According to r2SCAN+rVV10 with HSE06 band edges, Fd-3m MgRh2O4(100) on F-43m InP(100), fit 2 has an E$_v$(MgRh$_2$O$_4$) - E$_v$(InP) of -0.197 eV and an E$_c$(MgRh$_2$O$_4$) - E$_c$(InP) of 1.54 eV.

According to r2SCAN+rVV10 with HSE06 band edges, the orthorhombic DyCl$_3$(010)/trigonal Ge$_2$Sb$_2$Te$_5$(0001) interface (remark: 4f levels left out) has an E$_v$(DyCl$_3$) - E$_v$(Ge$_2$Sb$_2$Te$_5$) of -3.71 eV and an E$_c$(DyCl$_3$) - E$_c$(Ge$_2$Sb$_2$Te$_5$) of 0.743 eV.